AuHgSc (No. 123), cell parameters taken from ScAuAg | r²SCAN | B0: 145 GPa
Mg2O7Ta2 (No. 227) | r²SCAN | B0: 153 GPa